Computed values

In₂ZnTi (P4/mmm), at the lattice parameters of ScZnIn₂ by rMS-RPBEl → density of states within about 0.2 eV of the Fermi level 0.401 states/eV per atom
Ca2RhCuGa (Imm2), at 1.5 GPa by r²SCAN+SOC → density of states within about 0.2 eV of the Fermi level 0.474 states/eV per atom